At the PBE0-D3(BJ) level, the gas-phase reaction RhI3 + NH3 → RhI2(NH2) + HI (remark: not checked against measurements; a ground state's spin is unsure) shows an enthalpy of reaction at 298 K of 81.3 kJ/mol and a reaction entropy ΔS_r (298 K, 1 bar) of 4 J/(mol K).
According to PBEsol ΔSCF on r2SCAN+rVV10 geometries, a Si atom (in C3H9Si; bonded to 3 C, and to Si of the surface) of reacted SiMe3(NHSiMe3) (split into C3H9Si (on Si) and C3H10NSi (on Si)) on clean Si(100)-p(2×2) surface with asymmetric dimers (θ = 0.85 nm⁻²) (remark: its lab check passed, but had no case like this; other products may be lower) has a Si 2p3/2 core-electron binding energy (CEBE) from the adsorbate-free substrate's vacuum level on a scale anchored to one measured line of 104.85 eV and a Si 2p3/2 binding energy shift relative to the substrate peak of 0.51 eV.